Simulation summary

We ran DFT (PBE) on an atomically thin sheet of ZrTiSn₂S₈ and found that its enthalpy of mixing from the two-dimensional end members ZrSnS₄ and TiSnS₄ of the same structure type is 3.216 meV per atom.